[DD-PBE0 on HSE06 geometries] diamond cubic Si (space group Fd-3m), N on Si's site next to a vacancy of Si, charge 0, spin 1/2, about Cs symmetry, nucleus: Si with 4 Si at 2.35 to 2.36 Å, 5.88 Å from the atom with the most spin (remark: the isotropic part lacks core polarization): ²⁹Si a_iso = -12.4 MHz, A_dip(²⁹Si) (A∥ = A_iso + 2A_dip) = -1.72 MHz